Calculated properties

rhombohedral Li5Br4F (space group R-3m) / DFT (PBEsol) (remark: doubtful: the cell is unstable against strain in DFT) / Young's modulus (Hill average) 28.64 GPa / Poisson's ratio (Hill average) 0.353 / longitudinal speed of sound in a polycrystal 3.641 km/s / transverse speed of sound in a polycrystal 1.734 km/s / elastic Debye temperature 223.2 K
BaCdO2 (space group R-3m) / DFT (PBEsol) (remark: doubtful: two programs disagree under PBEsol) / Young's modulus (Hill average) 47.32 GPa / transverse speed of sound in a polycrystal 1.528 km/s / elastic Debye temperature 203.3 K